First-principles data

With MS0, we obtain for the ordered In0.8Ga0.2As (100) surface (No. 82) (19.0 Å slab) (remark: doubtful: it includes the strain energy of another functional's geometry) a surface energy of 0.83 J/m².

Calculations on Ge_Si in Ta2MoSi2 (No. 127) (1 of 12 replaced) with DFT-r2SCAN yield a substitution energy of 0.79 eV.

Calculations on Ta_Sc in ScPdSi (No. 157) (1 of 9 replaced) with DFT-r2SCAN yield a lattice constant a of 6.577 Å, a lattice constant c of 3.895 Å, a mean distance from the doped site to its 15 nearest neighbours of 3.023 Å and a change in volume per atom of -1.073 %.

Calculations on Sb_Y in AlB2-type yttrium disilicide (1 of 8 replaced) with MGGAC yield a density of states within about 0.4 eV of the Fermi level of 0.516 states/eV per atom.

Calculations on a two-dimensional crystal of ordered In0.5Ga0.5Te with DFT-HSE06 yield a theoretical widest gap near the Fermi level of 2.022 eV and a theoretical gap between filled and empty levels of 2.022 eV.

With DFT-PBEsol, we obtain for the corundum-type titanium sesquioxide (11-20) surface (7.6 Å slab) a density of states within about 0.2 eV of the Fermi level of 0.428 states/eV per atom.

With r2SCAN+SOC, we obtain for the AgAl3 (110) surface (No. 129) (4.1 Å slab) a density of states within about 0.2 eV of the Fermi level of 0.441 states/eV per atom.

With r2SCAN+SOC, we obtain for Cu_Nb in rock-salt niobium(IV) carbide (1 of 16 replaced) a density of states within about 0.4 eV of the Fermi level of 0.392 states/eV per atom.

With rev-vdW-DF2, we obtain for Pt5S2Se6Te2 (No. 1) a density of states within about 0.4 eV of the Fermi level of 0.263 states/eV per atom.

With DFT (LDA), we obtain for the (110) surface of MnAgAl2 (P4/mmm) (9.8 Å film) (remark: doubtful) a density of states within about 0.2 eV of the Fermi level of 0.522 states/eV per atom and a spin polarisation near the Fermi level of -15.59 %.

With PET-OMat-S+D3(BJ) (machine-learned potential), we obtain for neutral Lu_Y (site 1 of 2) in LaY2Lu3O9 (No. 8) (vs. pure elements, 30 atoms/cell) a formation energy of -0.12 eV.

With DFT-PBEsol, we obtain for the SrTlO2Br (010) surface (No. 11) (4.4 Å slab) a theoretical band gap of 2.45 eV.